DFT results

formula, space group, system, functional, remark, result
rhombohedral ScZnAlO4, "R3m, rhombohedral", "Al-site Hg, substituted fraction x = 1/4", PBEsol, "doubtful: the moment doesn't fit the electron count, so bands are partly filled on this k-mesh", net spin moment of the cell 0.861 μB; largest spin moment on one atom 0.177 μB
orthorhombic ordered Sn0.5Ge0.5O2, "Cmmm, orthorhombic", "(010) face, 9.8 Å thick film", BLYP, -, computed smallest direct gap 0.870 eV
β-Ge3N4, "P6_3/m, hexagonal", "(0001) face, 4.7 Å thick film", PET-MAD-S 1.6+D3(BJ) (machine-learned potential), -, surface energy 2.49 J/m²
rhombohedral ordered In0.6Ga0.2Al0.2P, "R3m, rhombohedral", -, r2SCAN, -, formation energy -0.44 eV per atom